Calculated properties

Calculations on high-temperature tetragonal La2NiO4 (+2% biaxial strain in the (001) plane) with PBEsol (remark: doubtful) yield an elastic strain energy of 6.137 meV/atom and a ⟨σ_∥⟩ (tension positive) of 3.729 GPa.
With HSEsol, we obtain for FeIrN4 (P21212) a cell volume per atom of 8 Å³ per atom.